Simulation summary

Within PBEsol on HSE06 geometries, a complex of O-site N and a H interstitial in argutite (GeO2) (charge +1, spin 1/2, about Cs symmetry) is found to have a total spin-up minus spin-down population of the Ge atoms of -0.02 electrons, a total spin-up minus spin-down population of the H atoms of 0.00 electrons, a total spin-up minus spin-down population of the N atoms of 0.77 electrons and a total spin-up minus spin-down population of the O atoms of 0.24 electrons.
Within r²SCAN on HSE06 geometries, Ge on Si's site next to Zn on Si's site in diamond cubic Si (Fd-3m) (charge -1, spin 1/2, about Cs symmetry) (remark: sensitive to the k-mesh) is found to have a total spin-up minus spin-down population of the Ge atoms of 0.27 electrons, a total spin-up minus spin-down population of the Si atoms of 0.62 electrons and a total spin-up minus spin-down population of the Zn atoms of 0.11 electrons.
A Ge vacancy in zinc-blende SiGe (an ordered alloy, charge -1, spin 1/2, about Cs symmetry) was studied in DD-PBE0 on HSE06 geometries (remark: a lower, rearranged state exists; the state is in doubt; the ground state is unsure), where its total spin-up minus spin-down population of the Ge atoms equals 0.31 electrons and its total spin-up minus spin-down population of the Si atoms equals 0.69 electrons.
Ge on Si's site next to N on O's site in alpha-quartz SiO2 (P3221) (charge 0, spin 1/2, about C1 symmetry) was studied in r²SCAN on HSE06 geometries, where its total spin-up minus spin-down population of the Ge atoms equals 0.00 electrons, its total spin-up minus spin-down population of the N atoms equals 0.89 electrons, its total spin-up minus spin-down population of the O atoms equals 0.11 electrons and its total spin-up minus spin-down population of the Si atoms equals 0.01 electrons.
N-site Ge in beta-Si3N4 (charge +2, spin 1/2, on the N site with 3 Si at a mean 1.73 Å, about C1 symmetry) was studied in DD-PBE0 on HSE06 geometries (remark: this charge is never the stable one), where its total spin-up minus spin-down population of the Ge atoms equals 0.33 electrons, its total spin-up minus spin-down population of the N atoms equals 0.42 electrons and its total spin-up minus spin-down population of the Si atoms equals 0.24 electrons.